{"compound": "MoTiCSi", "space_group": "#160", "method": "r2SCAN meta-GGA", "density of states within about 0.2 eV of the Fermi level [states/eV per atom]": 0.735, "mean Fermi velocity [10⁵ m/s]": 3.533}
{"compound": "WTi2Si3", "space_group": "#38", "method": "DFT (PBEsol)", "density of states within about 0.2 eV of the Fermi level [states/eV per atom]": 0.467}
{"compound": "Au5Ni2", "space_group": "#139", "system": "at p = 2 GPa", "method": "optPBE-vdW", "density of states within about 0.2 eV of the Fermi level [states/eV per atom]": 0.650, "spin polarisation near the Fermi level [%]": -41.24, "largest spin moment on one atom [μB]": 0.383}
{"compound": "Gd3O2F4", "space_group": "#139", "method": "r2SCAN meta-GGA", "density of states within about 0.2 eV of the Fermi level [states/eV per atom]": 0.405, "spin polarisation near the Fermi level [%]": -66.12, "shear modulus (Hill average) [GPa]": 70.52, "Young's modulus (Hill average) [GPa]": 180.5, "elastic constant C11 [GPa]": 211.2, "elastic constant C12 [GPa]": 66.71}
{"compound": "Mg5Zn3", "space_group": "#65", "system": "lattice fixed to that of Mg5Au3", "method": "HSE06 hybrid DFT", "density of states within about 0.2 eV of the Fermi level [states/eV per atom]": 0.242}
{"compound": "CoSc2O", "space_group": "#166", "system": "uniaxial strain ε = -3% along [0001]", "method": "AM05", "density of states within about 0.2 eV of the Fermi level [states/eV per atom]": 0.670, "mean Fermi velocity [10⁵ m/s]": 3.246}
{"compound": "ZrCo2Sb", "space_group": "#194", "method": "r2SCAN+rVV10", "density of states within about 0.2 eV of the Fermi level [states/eV per atom]": 0.844}
{"compound": "LuScSi", "space_group": "#139", "system": "-3% (001) biaxial strain", "method": "DFT-LDA", "density of states within about 0.2 eV of the Fermi level [states/eV per atom]": 1.317}